First-principles data

Compound	Symmetry	System	Method	Remark	Result
hexagonal FePdNi6	P-6m2, hexagonal	neutral Fe-on-Ni antisite defect (FeNi) (site 1 of 2), cell size N_atoms = 24	HISS	doubtful: the cells may be in different spin or electronic states, so their differences needn't come from the stated change	density of states within about 0.4 eV of the Fermi energy 0.225 states/eV per atom; spin polarization near E_F -21.30 %; net spin magnetization integrated over the cell 28.73 μ_B
Nb3Te4	P63/m	Bi substituting for Nb, 1 in 12	PBEsol	-	density of states within about 0.4 eV of the Fermi energy 0.476 states/eV per atom